First-principles data

* Ni substituting for Cu at the Σ5 (310)[001] symmetric tilt grain boundary in θ-CuAl2, 2.2 solute atoms per nm²: PBEsol + Landauer transport (remark: the same calculation in r2SCAN missed its lab check on pure metals' clean boundaries; may include another fault beside the boundary; may not be converged) specific resistance added to the clean boundary's 0.024 fΩ m², specific resistance 0.471 fΩ m², mean electron reflection probability 31.0 %, Landauer conductance per area 0.6596 ×10¹⁵ S/m²
* Mg-decorated Σ3(111)/[1-10] coherent twin GB in fcc-Rh, substitutional solute on the Rh site, 1.33 atoms nm⁻²: r2SCAN + Landauer transport (remark: this method missed its lab check on pure metals' clean boundaries; may not be converged) specific resistance added to the clean boundary's 0.0788 fΩ m², specific resistance 0.152 fΩ m², mean electron reflection probability 25.2 %, Landauer conductance per area 1.654 ×10¹⁵ S/m²
* N at the [1-10] Σ19 (331) symmetric tilt GB in fcc Cu, interstitial impurity, 3.59 impurity atoms per nm²: PBEsol + Landauer transport (remark: the same calculation in r2SCAN missed its lab check on pure metals' clean boundaries; may not be converged) specific resistance added to the clean boundary's 0.265 fΩ m², specific resistance 0.517 fΩ m², mean electron reflection probability 37.5 %, Landauer conductance per area 0.7243 ×10¹⁵ S/m²